Computed values

| Crystal | Space group | Case | Method | Remark | Result |
|---|---|---|---|---|---|
| MgZn2O3 | P-3m1 | at 9 GPa | PBE+D4 | - | lowest optical phonon at the zone centre (negative if imaginary) 128.5 cm⁻¹; mean electronic relative permittivity 4.377 |
| Heusler Ni2MnGe | Fm-3m | - | DFT-PBE | - | lowest optical phonon at the zone centre (negative if imaginary) 131.3 cm⁻¹ |
| RuTiBa2O6 | P4/mmm, No. 123 | - | MACE-MPA-0 (machine-learned potential) | - | lowest optical phonon at the zone centre (negative if imaginary) -174.1 cm⁻¹ |
| rhombohedral Sb | R-3m | +2% uniaxial strain along [11-20] | DFT-PBE | - | lowest optical phonon at the zone centre (negative if imaginary) 97.43 cm⁻¹ |
| O3-TiNaO2 | R-3m, No. 166 | - | DFT-PBEsol | - | lowest optical phonon at the zone centre (negative if imaginary) 192.7 cm⁻¹ |
| monoclinic indium digermanate | - | - | DFT-PBEsol | doubtful | lowest optical phonon at the zone centre (negative if imaginary) -65.89 cm⁻¹ |
| Al6P5As | P-4m2, No. 115 | at 1 GPa | DFT-PBEsol | - | lowest optical phonon at the zone centre (negative if imaginary) 75.79 cm⁻¹ |
| NbBiSr2O6 | Amm2, No. 38 | - | SevenNet-0 (machine-learned potential) | - | lowest optical phonon at the zone centre (negative if imaginary) 67.89 cm⁻¹ |
| ordered W0.5Mo0.5Te2 | P-6m2, No. 187 | +3% biaxial strain in the (0001) plane, other dimensions held | rev-vdW-DF2 | - | lowest optical phonon at the zone centre (negative if imaginary) 20.66 cm⁻¹ |
| BiZnK4As | R3m, No. 160 | - | DFT-PBE | - | lowest optical phonon at the zone centre (negative if imaginary) 25.26 cm⁻¹ |
| ordered Sc0.5Al0.5N | P4/mmm, No. 123 | +3% biaxial strain in the (100) plane | DFT-PBE | - | lowest optical phonon at the zone centre (negative if imaginary) -145.3 cm⁻¹ |
| Li5NCl2 | R-3m, No. 166 | - | DFT-PBEsol | - | lowest optical phonon at the zone centre (negative if imaginary) 104.0 cm⁻¹; mean electronic relative permittivity 3.729; long-wavelength refractive index (mean over directions) 1.931; birefringence (extraordinary less ordinary index) -0.023 |
| CoAl7 | P-6m2 | - | PET-OMat-S (machine-learned potential) | - | lowest optical phonon at the zone centre (negative if imaginary) 22.47 cm⁻¹ |
| Bi2Sn6AuPt | C2, No. 5 | - | MACE-MPA-0 (machine-learned potential) | - | lowest optical phonon at the zone centre (negative if imaginary) 31.26 cm⁻¹ |
| Sb2SeTe2 | - | atomically thin sheet, -1% uniaxial strain along a shortest lattice vector | DFT-PBEsol | - | lowest optical phonon at the zone centre (negative if imaginary) 50.64 cm⁻¹ |
| SiSH2 | P4/mmm, No. 123 | - | DFT-PBE | - | lowest optical phonon at the zone centre (negative if imaginary) -113.3 cm⁻¹ |